Simulation summary

Formula & Theory & Remark & Spread (1σ) over sites in the reaction energy per H of H₂ gas filling the vacancy, with charge 0 empty and +1 filled and the Fermi energy at the CBM [eV] & Spread (1σ) over sites in the reaction energy per H of H₂ gas filling the vacancy, with charge +2 empty and +1 filled and the Fermi energy at the CBM [eV] \\
\hline
single hydrogen atom at an oxygen vacancy site in amorphous Al-Sn-Zn oxide, cation ratio Al:Sn:Zn = 1:2:4 & HSE06 & a learned potential made the glass; not checked against measurements & 0.47 & 0.30 \\